r²SCAN run on Sr3Pr4O9 (space group P-3m1) (remark: 4f moments left out) finished: net spin moment = 0.00 μ_B/atom
r2SCAN+rVV10 run on tetragonal NaNd₂Co₂Si₂ (space group I4/mmm, #139) (remark: 4f moments left out; the magnetic order is undecided) finished: net spin moment = 0.17 μ_B/atom
r2SCAN+D4 run on LiB28N28 (space group P-1) (remark: the magnetic order is undecided) finished: net spin moment = 0.02 μ_B/atom
r2SCAN+rVV10 run on trigonal CaAl₄SnSi₄O₁₆ (space group P3̄, #147) finished: bulk modulus = 107 GPa
r²SCAN run on HfTa5N10 (space group Amm2), (302) surface finished: surface energy σ = 1.08 J/m^2
r2SCAN+rVV10 run on rhombohedral Ca₈LaPt₆ (space group R3̄, #148) finished: rigidity modulus = 26 GPa, Young's modulus of elasticity = 67 GPa
r²SCAN run on rhombohedral CaSmHf₃N₅ (space group R3m, #160) finished: volumetric mass density = 10.22 g/cm3, formation energy with respect to competing phases = 50 meV atom⁻¹, density of states at the Fermi level = 0.22 per eV per atom
HSE06 run on monoclinic Cd₂In₂Se₅ (space group P2₁, #4) finished: calculated bandgap = 1.74 eV